## antipolar orthorhombic (Pbca) ZrO2 with Lu on 18.8% of the cation sites and compensating vacancies on 4.69% of the O sites, stress-free, one quasi-random Zr26Lu6O61 cell
r2SCAN+rVV10 results
remark: a more distorted form of the stress-free antipolar phase is lower
mean Bader charge of Lu: 2.21 e
mean Bader charge of Zr: 2.68 e
mean Bader charge of O: -1.36 e